compound  symmetry  system  theory  remark  result
Au5BO4  P-1  -  r2SCAN meta-GGA  -  cell volume per atom 14.7 A^3/atom
Cu2InGaSe4  I-4  -  r2SCAN meta-GGA  -  calculated band gap 0.31 eV
CdGaAsO  Pca21  -  r2SCAN+rVV10  -  cell volume per atom 18.1 A^3/atom
SrAcFeReO6  P4/mmm  -  r2SCAN+U  -  bulk modulus 183 GPa
Au2UTe6  C2/m  -  r2SCAN+rVV10  -  formation energy -0.33 eV/atom
InNbF8  P422  -  r2SCAN+rVV10  -  magnetization M 0.00 μ_B/atom
Be2CON2  Pmn21  -  HSE06 hybrid DFT  -  calculated direct band gap 3.46 eV
Ca3TiN3  Cmcm  -  PBEsol+DMFT at 600 K with a fixed double counting  -  magnetic-ion character at the poorer band edge in DMFT, set to 0 if gapless or if a wide band determines the gap 0.00 %
Ni3VO5  P21/m  -  r2SCAN+U  -  site magnetic moment (max.) 1.69 Bohr magnetons; μ0M 0.00 T; energy advantage of parallel spin alignment over the best alternative arrangement -56 meV per magnetic atom
BaFe2N2  Ibam  without spin polarization  r2SCAN meta-GGA  -  theoretical density 5.59 g/cm3; crystal binding energy relative to isolated atoms 4.42 eV/atom; density of states at the Fermi level 0.521 per eV per atom
Ca3LaNi2Co2N4  Cmm2  -  DFT (PBEsol)  -  cell volume per atom 14.7 A^3/atom
K2Na2CdP2  R-3m  -  HSE06 hybrid DFT  -  calculated band gap 1.28 eV
KCr2OsO6  P6322  -  r2SCAN+U  -  calculated band gap 1.62 eV
MnOs4Ga  P-3m1  -  r2SCAN meta-GGA  -  site magnetic moment (max.) 3.46 Bohr magnetons; μ0M 0.00 T; abs(P(EF)) 0.00 %; energy advantage of parallel spin alignment over the best alternative arrangement -177.7 meV per magnetic atom
Hg3As4O12Cl2  R-3  -  HSE06 hybrid DFT  -  calculated band gap 2.29 eV
CsMgMnBi2  P42/mmc  -  r2SCAN meta-GGA  -  site magnetic moment (max.) 4.32 Bohr magnetons; μ0M 0.27 T; abs(P(EF)) 100 %; energy advantage of parallel spin alignment over the best alternative arrangement 45 meV per magnetic atom
calcium metagermanate perovskite  Pnma  -  r2SCAN meta-GGA  -  magnetization M 0.00 μ_B/atom
Zn3VO5  C2/m  -  r2SCAN+U  -  theoretical density 5.78 g/cm3
BiPtAlSe4  P4/nmm  -  r2SCAN+rVV10  -  theoretical density 7.05 g/cm3; ΔE vs. competing phases 333 meV atom⁻¹; crystal binding energy relative to isolated atoms 3.63 eV/atom; density of states at the Fermi level 0.19 per eV per atom
Bi2Pa2NpHfO12  C2/m  -  HSE06 hybrid DFT  the magnetic order is undecided  site magnetic moment (max.) 2.66 Bohr magnetons; μ0M 0.00 T; energy advantage of parallel spin alignment over the best alternative arrangement 0.0 meV per magnetic atom
FeCoIr2  P4mm  -  r2SCAN meta-GGA  -  site magnetic moment (max.) 3.08 Bohr magnetons; μ0M 0.00 T; abs(P(EF)) 0.00 %; energy advantage of parallel spin alignment over the best alternative arrangement -44.5 meV per magnetic atom
CuFeHf2O6  Pc  -  r2SCAN+U  -  formation energy -2.78 eV/atom
Sr2CoRh3  R-3m  -  r2SCAN meta-GGA  -  site magnetic moment (max.) 2.07 Bohr magnetons; μ0M 0.00 T; abs(P(EF)) 0.00 %; energy advantage of parallel spin alignment over the best alternative arrangement -9 meV per magnetic atom
Y2IrO5  P-1  -  r2SCAN meta-GGA  -  magnetization M 0.00 μ_B/atom